HfH(cyclo[CCHCHCHCH])Cp(NH)Cl adsorbed on Hf/N-terminated HfN(100) by rev-vdW-DF2 (remark: some starts fell apart, so it may be short-lived) -> r_max(Hf–C), adsorbate-internal bonds 2.55 Å, longest carbon-carbon bond length in the adsorbate 1.45 Å, d_Hf–Cl of the adsorbed species 2.76 Å, d_Hf–H of the adsorbed species 2.06 Å, d_Hf–N of the adsorbed species 2.05 Å